Compound & Symmetry & Case & Theory & Remark & Result \\
\hline
Be & P63/mmc & in tension along [0001], other stresses relaxed & DFT (r2SCAN) & - & lowest phonon frequency (over a small supercell's wavevectors without the translations, negative if imaginary, at 12.5% tensile strain) 3.06 THz \\
CoFe & Pm-3m & in shear on (110) along [001], other stresses relaxed & DFT (PBEsol) & past the first instability in PBEsol & lowest phonon frequency (over a small supercell's wavevectors without the translations, negative if imaginary, at 21% shear strain) -2.44 THz \\
Ni3Si & Pm-3m & L12 structure, in tension along [100], other stresses relaxed & DFT (r2SCAN) & run without spin, though a magnetic state lies lower at the highest stress; past the first instability in r2SCAN & lowest phonon frequency (over a small supercell's wavevectors without the translations, negative if imaginary, at 5% tensile strain) -0.43 THz; lowest phonon frequency (over a small supercell's wavevectors without the translations, negative if imaginary, at 7.5% tensile strain) -1.50 THz; lowest phonon frequency (over a small supercell's wavevectors without the translations, negative if imaginary, at 10% tensile strain) -2.10 THz; lowest phonon frequency (over a small supercell's wavevectors without the translations, negative if imaginary, at 15% tensile strain) -3.57 THz; lowest phonon frequency (over a small supercell's wavevectors without the translations, negative if imaginary, at 25% tensile strain) -5.50 THz \\